First-principles data

[DFT-HSE06] Sr2ZnSe2F2 (space group P-4m2): calculated Eg = 3.1 eV
[r2SCAN-L] orthorhombic SnSiO4 (space group Cmmm): calculated Eg = 2.4 eV